Calculated properties

Q: What does binary-encounter-Bethe (BEB) theory on G0W0 levels//ωB97X-D3(BJ) give for gaseous nBuSH (name: 1-butanethiol) (remark: not checked against measurements)?
A: The total cross section for ionization by electron impact at 70 eV is 16.1 Å², the total cross section for ionization by electron impact at 100 eV is 15.4 Å², the total cross section for ionization by electron impact at 200 eV is 11.9 Å², the total cross section for ionization by electron impact at 500 eV is 6.83 Å² and the total cross section for ionization by electron impact at 1000 eV is 4.10 Å².